First-principles data

According to HSE06, N on O's site in InGaZnO4 (P2/m) (Ga and Zn ordered in rows, charge 0, spin 1/2, on the O site with 2 Ga and 2 Zn at a mean 2.03 Å, about Cs symmetry, nucleus: Zn with 1 N at 1.98 Å and 3 O at 1.98 to 2.00 Å, 1.98 Å from the atom with the most spin) has a zinc-67 nuclear quadrupole coupling constant (NQCC) of -12.4 MHz, an asymmetry parameter of the electric-field-gradient (EFG) tensor of 0.31, a net unpaired spin inside the atomic Voronoi polyhedron of 0.004 electrons, a s-projected spin magnetization within the atom's PAW sphere of -0.006 electrons, a l = 1 component of the spin population in the atom's PAW sphere of -0.005 electrons and a Nd↑ − Nd↓ in the atom's PAW sphere of 0.012 electrons.

According to r2SCAN on HSE06 geometries, the (Cu(Zn) + V(Zn)) complex in ZnO (charge -1, spin 1, about Cs symmetry, nucleus: Zn with 4 O at 1.95 to 2.02 Å, 3.26 Å from the atom with the most spin, mean of 2 alike) has a zinc-67 nuclear quadrupole coupling constant (NQCC) of 8.87 MHz and a net unpaired spin inside the atomic Voronoi polyhedron of 0.005 electrons.